Calculated properties

formula; space group; system; functional; result; expt.
alpha-stannous sulfide; -; -; r2SCAN+rVV10; "ρ 5.10 g/cc; energy relative to the most stable decomposition products -87 meV/atom; cohesive energy 3.79 eV atom⁻¹"; density 5.22 g/cm³ (orthorhombic, 298 K), cohesive energy 682 kJ/mol (heats of formation)
CsY(CN2)2; No. 166; -; r2SCAN+rVV10; mean atomic volume 17 A^3/atom; -
Cs3Ag3Sb2; No. 166; -; r2SCAN+rVV10; "ρ 5.54 g/cc; energy relative to the most stable decomposition products -13 meV/atom; cohesive energy 2.60 eV atom⁻¹"; -
LuY2O4F; No. 12; -; HSE06; mean atomic volume 14 A^3/atom; -
KEuCl3; No. 148; -; r2SCAN+rVV10; mean atomic volume 32 A^3/atom; -
trimanganese carbide; No. 62; -; PBE; formation energy from the elements -0.1 eV atom⁻¹; formation enthalpy -15.1 kJ/mol (298 K)
kyawthuite (bismuth antimonate); No. 15; -; r²SCAN; ε_elec from r2SCAN 4.95; -
Sr2NiIrO6; No. 12; -; PBE+U; mean atomic volume 13 A^3/atom; -
CaMg4ZnP4; P3m1; -; an optimally tuned hybrid with spin-orbit coupling; computed band gap Eg 2.2 eV; -
MnCo2PdN; No. 131; -; r²SCAN; formation energy from the elements -0.2 eV atom⁻¹; -
Li2LuBiI6; No. 11; -; r2SCAN+D4; mean atomic volume 36 A^3/atom; -
Si2H6ClF; No. 4; -; r2SCAN+D4; mean atomic volume 15 A^3/atom; -
NaVWCl6; No. 149; -; r2SCAN+U+rVV10; mean atomic volume 24 A^3/atom; -
BiInGe3Te5; No. 160; -; r2SCAN+rVV10; "ρ 6.73 g/cc; energy relative to the most stable decomposition products 87 meV/atom; cohesive energy 3.11 eV atom⁻¹; density of states at the Fermi level 0.00 per eV per atom"; -
NaPd; No. 187; -; r²SCAN; mean atomic volume 17 A^3/atom; -
K2MnRuO4; P2/m; -; r2SCAN+U; mean atomic volume 13 A^3/atom; -
K2TlBiCl6; No. 4; -; r2SCAN+rVV10; mean atomic volume 31 A^3/atom; -
hexagonal CsNiF3; P63/mmc; -; r2SCAN+rVV10; formation energy from the elements -2.6 eV atom⁻¹; -
lithium nickel dioxide; No. 141; double counting: following, kelvin: 600; PBEsol+DMFT at 600 K; share of the density of states projected onto magnetic ions at the poorer edge of that gap 0.0 %; -
AlThF7; No. 4; -; r²SCAN; formation energy from the elements -4.2 eV atom⁻¹; -
Na2Ca2Ta3O10; I4/mmm; -; r²SCAN; net magnetization 0.0 μ_B/atom; -
lithium gadolinium double tungstate; No. 13; -; r2SCAN+U; formation energy from the elements -2.7 eV atom⁻¹; -
KCr3O8; No. 12; -; r2SCAN+U; "maximum on-site magnetic moment 2.30 μB; μ_0M_s 0.00 T; energetic preference for ferromagnetism over the lowest-lying alternative ordering -6 meV per magnetic atom"; -
Co2RhSn; No. 216; compare: mixture; RPBE against the same mixture; RPBE reaction energy for formation from the competing phases 224 meV/atom; -